Calculated properties

formula  space group  system  functional  remark  substitution energy [eV]
Sr₂CaNAs  Imma  substitutional Bi impurity at the As site, site fraction 1/8  r2SCAN+SOC  -  0.49
Hf₂SnS₅Se  P3m1  substitutional Br impurity at the Se site, site fraction 1/4  r2SCAN+D3(BJ)  -  -0.06
InAl4P5  I-4m2  Sn substituting for In, 1 in 5  r2SCAN+D3(BJ)-ATM  doubtful: it includes the strain energy of another functional's geometry  1.61
Ag₂Cu  C2/m  substitutional Cd impurity at the Ag site (site 3 of 3), site fraction 1/24  SevenNet-l3i5 (machine-learned potential)  -  -0.18
ε-FeSi  P2₁3  substitutional Ir impurity at the Fe site, site fraction 1/16  DFT (PBEsol)  doubtful  0.17
wurtzite-stannite Ag₂HgSnSe₄  -  substitutional Te impurity at the Ag site, site fraction 1/8  DFT-LDA  doubtful: it includes the strain energy of another functional's geometry  1.45
Sc4Al3N7  C2/m  Cd substituting for Al (site 1 of 2), 1 in 9  rVV10  doubtful: it includes the strain energy of another functional's geometry  5.04
AlB2-type MgB₂  P6/mmm  substitutional C impurity at the B site, site fraction 1/48  HSE06 hybrid DFT  doubtful: it includes the strain energy of another functional's geometry  0.01
FeIr₃  P4/mmm  substitutional Be impurity at the Ir site (site 1 of 2), site fraction 1/24  r2SCAN meta-GGA  -  -0.08
W4MoS10  R3m  As substituting for S (site 5 of 10), 1 in 30  r2SCAN+D3(BJ)  -  2.07
Mn₂Ni₃Si  P6₃/mmc  substitutional Ge impurity at the Si site, site fraction 1/6  r2SCAN meta-GGA  -  0.73
TiAg₂  P6/mmm  substitutional Cd impurity at the Ag site, site fraction 1/18  r2SCAN meta-GGA  -  -0.30
Hf₃Ta₂Ga₃  P6₃/mcm  substitutional Si impurity at the Ga site, site fraction 1/12  r2SCAN meta-GGA  -  -0.92
Al₂B₃As₃Sb₂  C2  substitutional Ge impurity at the Al site (site 2 of 2), site fraction 1/10  DFT-LDA  doubtful: it includes the strain energy of another functional's geometry  1.30
Zr₆NbC₇  R3̄m  substitutional Mn impurity at the Zr site (site 1 of 3), site fraction 1/18  DFT (PBEsol)  -  3.79
TaSn₃S₇Se  P3m1  substitutional Sb impurity at the Ta site, site fraction 1/4  optB88-vdW  doubtful: it includes the strain energy of another functional's geometry  1.67
LaCoIn₅  P4/mmm  substitutional Y impurity at the La site, site fraction 1/4  AM05  doubtful: it includes the strain energy of another functional's geometry  0.14
Rh₃NiZn₄  P4/mmm  substitutional Pd impurity at the Ni site, site fraction 1/4  DFT (PBEsol)  -  -0.56
orthorhombic SrZrO₃  Pnma  substitutional In impurity at the Sr site, site fraction 1/8  r2SCAN meta-GGA  -  5.32
HfZrTi₂N₄  P4mm  substitutional Nb impurity at the Ti site (site 2 of 2), site fraction 1/8  SevenNet-l3i5 (machine-learned potential)  -  1.38
AgCuHgGeSe₄  I4̄  substitutional Cd impurity at the Hg site, site fraction 1/4  DFT (PBEsol)  -  -0.66
RbKPb2I6  R3  Se substituting for I (site 1 of 2), 1 in 18  r2SCAN meta-GGA  -  2.01
CsCl-type CoSi  Pm3̄m  substitutional Ta impurity at the Co site, site fraction 1/16  DFT (PBEsol)  doubtful  1.47
Mg₂YPt₉  P4/mmm  substitutional In impurity at the Mg site, site fraction 1/4  HSE06 hybrid DFT  -  0.60